Computed values

Hf0.5Zr0.5O2:(La,Nb) in the polar Pca2₁ phase, on 12.5% and 12.5% of cation sites respectively, no applied stress, one SQS realization with cell contents Hf12Zr12La4Nb4O64 / LDA (remark: not checked against measurements) / mean optical permittivity 5.54
monoclinic (P21/c) HfO2 with B on 12.5% of the cation sites and compensating vacancies on 3.12% of the O sites, stress-free, one quasi-random Hf28B4O62 cell / HSE06 (remark: not checked against measurements) / mean optical permittivity 4.00
Cd-doped m-HfO2 (P21/c), 6.25 cat% Cd, with 3.12% compensating O vacancies, no applied stress, one SQS realization with cell contents Hf30Cd2O62 / HSE06 (remark: not checked against measurements) / mean optical permittivity 4.20
vacancy-compensated Gd-doped Pca2₁ Hf0.5Zr0.5O2, Gd on 12.5% of cation sites and vacancies on 3.12% of O sites, (111) layer biaxially strained by +2%, one Hf14Zr14Gd4O62 quasirandom cell, no configurational averaging / PBEsol (remark: not checked against measurements; the polar phase is strongly distorted) / mean optical permittivity 5.17
P21/c ZrO2 co-doped with 3.12% Y and 3.12% Sc on the cation sublattice, charge-compensated by vacancies on 1.56% of O sites, no applied stress, one SQS realization with cell contents Zr30YScO63 / HSE06 (remark: not checked against measurements) / mean optical permittivity 4.45
monoclinic (P21/c) Hf0.5Zr0.5O2, stress-free, one quasi-random Hf16Zr16O64 cell / r²SCAN+rVV10 (remark: not checked against measurements) / mean optical permittivity 4.74
monoclinic ZrO2 (P21/c), unstrained / r²SCAN+rVV10 (remark: not checked against measurements) / mean optical permittivity 4.89
Hf0.5Zr0.5O2:(Lu,Ta) in the polar Pca2₁ phase, on 3.12% and 3.12% of cation sites respectively, no applied stress, one SQS realization with cell contents Hf15Zr15LuTaO64 / r²SCAN+rVV10 (remark: not checked against measurements) / mean optical permittivity 4.91
P42/nmc-phase HfO2 whose cation sites are 3.12% Mg and whose O sites are 1.56% vacant, the vacancies compensating the dopant, polar-phase (111) in-plane lattice, ε_∥ = +1%, this phase in its lowest-energy epitaxial orientation, single quasirandom Hf31MgO63 supercell / LDA (remark: not checked against measurements; the tetragonal cell is distorted, and is tetragonal only on average) / mean optical permittivity 5.09
Sb-doped m-Hf0.5Zr0.5O2 (P21/c), 18.8 cat% Sb, with 4.69% compensating O vacancies, no applied stress, one SQS realization with cell contents Hf13Zr13Sb6O61 / r2SCAN (remark: not checked against measurements) / mean optical permittivity 4.96
Al-doped m-HfO2 (P21/c, 12.5% cation substitution, 3.12% of O sites vacant for charge compensation, dopants filling successive cation planes normal to the polar-phase c axis), unstrained Hf28Al4O62 supercell / PBEsol (remark: not checked against measurements) / mean optical permittivity 4.70
polar Pca2₁ Hf0.5Zr0.5O2 with cation-site Nb and anion-site N fractions of 6.25% and 3.12% respectively, no applied stress, one SQS realization with cell contents Hf15Zr15Nb2O62N2 / PBEsol (remark: not checked against measurements) / mean optical permittivity 5.57